DFT results

CsCl-type ZrRh | DFT (PBE) | net spin moment 0.00 μB per atom
BaCdH4 (I-42m) | DFT (r2SCAN) | net spin moment 0.00 μB per atom
CuIrS4 (P2_1/c) | DFT (r2SCAN) | net spin moment 0.00 μB per atom
Li2C3Se (P-3m1) | DFT (r2SCAN) | net spin moment 0.00 μB per atom
YFeGa4 (Pmma) | DFT (r2SCAN) | net spin moment 0.00 μB per atom
AgAs2O6 (C2/m) | DFT (r2SCAN) | net spin moment 0.00 μB per atom
CuAu-type MgIn | DFT (PBE) | net spin moment 0.00 μB per atom
δ-AuSn (P6_3/mmc) | DFT (r2SCAN) | net spin moment 0.00 μB per atom
PaSiO4 (I4_1/amd) | DFT (r2SCAN) | net spin moment 0.00 μB per atom
BaPt(BO3)2 (R-3) | r²SCAN+rVV10 | net spin moment 0.00 μB per atom
GdIr3 (P6_3/mmc) | DFT (r2SCAN) (remark: the magnetic order is undecided) | net spin moment 1.73 μB per atom
CuBS3 (P2_1/c) | DFT (r2SCAN) | net spin moment 0.00 μB per atom
YRuZnH6 (F-43m) | DFT (r2SCAN) (remark: the magnetic order is undecided) | net spin moment 0.00 μB per atom
TiRh2Zn (Fm-3m) | DFT (r2SCAN) | net spin moment 0.00 μB per atom
BaLaMn2O6 (R-3) | PBE+U | net spin moment 0.40 μB per atom; vs observed: BaLaMn2O6 (A-site ordered perovskite, tetragonal, P4/mmm): saturation moment per atom 0.6 μB (in 5 T field, magnetization)
Li2CoF6 (P4_2/mnm) | r²SCAN+U | net spin moment 0.00 μB per atom
Y11Mg2Ni6 (Cm) | DFT (r2SCAN) | net spin moment 0.00 μB per atom
KTl3Cl4 (Im-3m) | r²SCAN+rVV10 | net spin moment 0.00 μB per atom
FeAlO(PO4) (P2_1/c) | r²SCAN+U (remark: the magnetic order is undecided) | net spin moment 0.00 μB per atom
Y2Ni2Pb (Cmmm) | DFT (r2SCAN) | net spin moment 0.00 μB per atom
ThS2 (thorium disulphide) (P6_3mc) | r²SCAN+rVV10 | net spin moment 0.00 μB per atom
BaMgF4 (Cmc21) | PBE0 | net spin moment 0.00 μB per atom
KAgTa2O6 (Fm-3m) | DFT (r2SCAN) | net spin moment 0.00 μB per atom
ordered SmMg2.5Cd0.5Ni (C2/m) | DFT (r2SCAN) (remark: 4f moments left out) | net spin moment 0.00 μB per atom